First-principles data

B transport along the (11-23)/[1-100] symmetric tilt grain boundary in hexagonal close-packed Ru | DFT-r2SCAN (remark: this method missed its lab check) | diffusion activation energy along [1-100], including any defect formation 1.25 eV | diffusion activation energy along [11-2-2], including any defect formation 1.56 eV | minimum activation energy over directions, referenced to bulk diffusion -0.51 eV | activation energy of the triple product sδD_gb minus that of bulk diffusion (easiest direction) -2.59 eV
Al(CH3)Cl2* on Al/Cu-terminated η2-CuAl(001), Miller indices in the b < c < a setting | rev-vdW-DF2 (remark: this method missed its lab check) | binding energy to the surface (negative if bound) -2.06 eV | ΔE_f [Al(s), CH4(g), HCl(g), H2(g) reference] -3.59 eV
interstitial H in non-crystalline In-W oxide of metal ratio In:W = 5:1, 165-atom sample no. 5 | DFT-r2SCAN (remark: a learned potential made the glass; not checked against measurements) | site-averaged energy over all O sites above the lowest-energy form found, q = +1 0.62 eV | std. dev. of E over all O sites, charge state +1 0.33 eV
bromine transfer from adsorbed SiBr3Cl to the Si-terminated HfSi(210) surface (b < c < a setting) to form adsorbed SiBr2Cl | harmonic transition-state theory on optB88-vdW//rev-vdW-DF2 (remark: the same calculation in rev-vdW-DF2 missed its lab check on barriers) | lg(k_fwd/s⁻¹) at 200 °C 11.6 | lg(k_fwd/s⁻¹) at 300 °C 11.8 | lg(k_fwd/s⁻¹) at 400 °C 12.0 | log10 of the backward rate constant in site⁻¹ s⁻¹ at 300 °C and unit coverages -10.1 | log10 of the reactive sticking probability at 300 °C 0.0
amorphous Si2N2O with 1.7 NH2, 3.4 OH and 3.4 NH per nm², reaction NH2* + MeOH → OMe* + NH3 (surface group's replacement), 1.18 nm² cell | transition-state theory on rev-vdW-DF2//r²SCAN+rVV10 (remark: not checked against measurements; a more strongly bound state lies off this path; its edge-sharing tetrahedra may be unusually reactive; one patch of a glass that a learned potential made; the gas binds more strongly elsewhere, from where a barrier would be higher) | log10(k/s⁻¹) from the adsorbed state at 100 °C -0.8 | log10(k/s⁻¹) from the adsorbed state at 200 °C 2.0 | log10(k/s⁻¹) from the adsorbed state at 300 °C 3.8 | log10(k/s⁻¹) from the adsorbed state at 400 °C 5.0
La2Si2O7 glass, reaction Si-O + NH3 → Si-NH2 + H-O of one molecule with one Si-O bond, at one 1.61 Å bond picked as typical, with the attacked Si bonded to 4 O, and the leaving O to 1 Si and 2 La at angles of 95° and 139° to the bond | PBE0-D3(BJ) on r²SCAN+rVV10 geometries (remark: barely checked against measurements; a learned potential made the glass; other bonds change too; probably about 0.2 eV too low, to judge by coupled cluster on molecules; the search is unsure in glasses with a metal; the attacked bond doesn't fully break) | relative TS energy ΔE_TS (w.r.t. the gas-phase reactant and guest-free glass) 2.19 eV
aqueous cleavage of the Ge-Si bond of Ge(OH)-Si at a corner of a ten-atom cage cut from silicon and capped with H, as on a (111) face, with Si elsewhere (a cluster model of SiGe) by F⁻, 3 further explicit waters, etchant at 1 mol/L, an alternative to the lowest path found, associative path | PBE0-D3(BJ)/SMD//B3LYP-D4 (remark: this method missed its lab check; ωB97M-V's barriers for Ge and SiGe are far above those from measured etch rates) | Δ‡G at 25 °C (greatest increase from the reactants or any preceding local minimum) 149.5 kJ/mol
a-InZnO (In:Zn = 5:1), O atom (bonded to 4 In; 2.91 Å from the defect) at an O vacancy (charge 0; the missing O was bonded to 3 In; nearest metals In at 1.7 Å, In at 1.8 Å, In at 2.1 Å, In at 3.5 Å and In at 3.8 Å) | DFT-r2SCAN (remark: not checked against measurements; a learned potential made the glass; it may ionize in a larger cell; with the core hole its sign may differ) | initial-state oxygen 1s core-electron binding energy minus its mean value in the film without defects 0.20 eV | initial-state ΔBE(O 1s) vs. the same atom without the defect 0.06 eV
silicon (100)-(2×1) surface whose dimers each carry one NH2 and one H, with NH2 always on the same side of the row, etch step (*Si)2(*SiH)Si(NH2) + HCl(g) → (*Si)2(*SiH)SiCl + NH3(g) (HCl replacing NH2), 1.18 nm² cell | HSE06-D3(BJ)//r²SCAN+rVV10 (remark: not checked against measurements) | ΣE(isolated products) − ΣE(isolated reactants) -0.74 eV | relative energy of the adsorbed product state (separated reactants = 0) -1.00 eV | E_des of the gaseous product 0.27 eV
single Nb-for-Mo substitution 3.1 Å under the terminating Si plane of tetragonal MoSi2(112) | r²SCAN+rVV10 on rescaled rev-vdW-DF2 geometries (remark: the same calculation in rev-vdW-DF2 missed its lab check on pure metals) | Nb_Mo defect formation energy with chemical potentials from solid Nb and solid Mo 0.22 eV | segregation energy ΔE_seg referenced to a like site 5.0 Å beneath the surface (negative values favour this site) -0.09 eV
layered hexagonal (held flat) AlN with B on 4.17% of the cation sites and Gd on 4.17% of the cation sites, stress-free, one quasi-random Al44B2Gd2N48 cell | DFT (LDA) (remark: not checked against measurements) | cell parameter a 3.271 Å | cell length c 4.215 Å
decomposition of adsorbed RuCl2(CO)2 to adsorbed RuCl2(CO) and adsorbed CO on Al/Ru-terminated RuAl(110) | r²SCAN+rVV10//rev-vdW-DF2 (remark: this method puts whole depositions too far uphill; the slab's lower magnetic state isn't used) | reaction energy for separately adsorbed reactants and products 0.15 eV